DFT results

According to r²SCAN+U, Mg₄Mo₂O₉ [C2/c] has a shear modulus of 72 GPa and a Young's modulus of 188 GPa.
At the r²SCAN+rVV10 level, AuGeP [P2₁3] shows a shear modulus of 69 GPa and a Young's modulus of 175 GPa.
According to r2SCAN, Cr₄CoAl₃ [P4/mmm] has a shear modulus of 113 GPa and a Young's modulus of 258 GPa.
At the r²SCAN+U level, Fe2Ti8O19 [Amm2] shows a shear modulus of 82 GPa and a Young's modulus of 214 GPa.
According to r²SCAN+rVV10, Ag₂HgGeTe₄ [P4̄2c] has a shear modulus of 12 GPa and a Young's modulus of 33 GPa.
According to r²SCAN+U, GdNi₃O₆ [P2₁/c] has a shear modulus of 53 GPa and a Young's modulus of 136 GPa.
At the r2SCAN level, LuRu₂Sn [Fm3̄m] shows a shear modulus of 76 GPa and a Young's modulus of 199 GPa.
At the r2SCAN level, Li₂NiMo₃N₆ [P6₃22] shows a shear modulus of 109 GPa and a Young's modulus of 277 GPa.
According to PBEsol, CuV2S4 [Fd-3m] has a shear modulus of 36 GPa and a Young's modulus of 97 GPa.
According to r²SCAN+U, Mn₂InUO₆ [R3] has a shear modulus of 57 GPa and a Young's modulus of 151 GPa.
At the r2SCAN level, Nb₃Mn₃ZnSi₂ [P6̄] shows a shear modulus of 92 GPa and a Young's modulus of 231 GPa.
At the r2SCAN level, YMnB₂ [Pnma] shows a shear modulus of 112 GPa and a Young's modulus of 256 GPa.
According to r2SCAN, VMnC [P4/mmm] has a shear modulus of 96 GPa and a Young's modulus of 246 GPa.
At the r2SCAN level, BeWO₄ [I4₁/amd] shows a shear modulus of 154 GPa and a Young's modulus of 392 GPa.
According to r2SCAN, ZnBe(SeO₄)₂ [P4̄] has a shear modulus of 16 GPa and a Young's modulus of 39 GPa.
According to r²SCAN+rVV10, CuFe₂GeC₂O₄F₁₂ [C2/m] has a shear modulus of 26 GPa and a Young's modulus of 68 GPa.
At the r2SCAN level, TiWO₄ [P2₁/c] shows a shear modulus of 113.3 GPa and a Young's modulus of 296 GPa.
According to r2SCAN, BeAlB [F4̄3m] has a shear modulus of 141 GPa and a Young's modulus of 321 GPa.
According to r2SCAN, GaGe₁₄Bi [F4̄3m] has a shear modulus of 45 GPa and a Young's modulus of 110 GPa.
According to r2SCAN, In₂GaAlAs₄ [I4̄] has a shear modulus of 37 GPa and a Young's modulus of 93 GPa.
According to r2SCAN, PdTe₂ [Pa3̄] has a shear modulus of 25 GPa and a Young's modulus of 67 GPa.
At the r2SCAN level, Mn₂FeN₂ [I4/mmm] shows a shear modulus of 104 GPa and a Young's modulus of 252 GPa.
At the r²SCAN+U level, orthorhombic NdCoO₃ shows a shear modulus of 105 GPa and a Young's modulus of 269 GPa.
According to r²SCAN+rVV10, C₁₉N [P1̄] has a shear modulus of 122 GPa and a Young's modulus of 294 GPa.
According to r2SCAN, TiWC₂ [P6₃/mmc] has a shear modulus of 224.8 GPa and a Young's modulus of 546 GPa.
According to r2SCAN, ZnO [P6₃/mmc] has a shear modulus of 46 GPa and a Young's modulus of 129 GPa. As measured, ZnO (P63mc) has a shear modulus of 45.5 GPa (298 K, isotropic average from single-crystal elastic constants) and a Young's modulus of 125 GPa (polycrystal, 298 K).
At the r2SCAN level, MnPt2 [I4/mmm] shows a shear modulus of 81 GPa and a Young's modulus of 214 GPa.
At the PBEsol level, Mn₂Al [Fd3̄m] shows a shear modulus of 84 GPa and a Young's modulus of 223 GPa.
According to r²SCAN+rVV10, Al₂BiP [I4̄2d] has a shear modulus of 37 GPa and a Young's modulus of 94 GPa.
According to r²SCAN+U, CrAsO₄ [I4₁md] has a shear modulus of 122 GPa and a Young's modulus of 309 GPa.
According to r²SCAN+U, Na₂CuO₂ [Immm] has a shear modulus of 26 GPa and a Young's modulus of 70 GPa.
According to r2SCAN, Nb₄V₁₂BeB₉ [P4/mcc] has a shear modulus of 167 GPa and a Young's modulus of 405 GPa.